Crystal & Space group & Theory & Average nearest-neighbor distance around Hf (CN = 9) [Å] \\
\hline
ZrHfSi₂S₂ & Imma & DFT (PBE) & 2.747 \\